[DFT-LDA] LaCu2BiO2S2 [#99]: lowest optical phonon at the zone centre (negative if imaginary) = 57.89 cm⁻¹
[r2SCAN meta-GGA] PdPt2Pb2 [#166] (remark: without LO-TO splitting): highest zone-center phonon = 145 cm⁻¹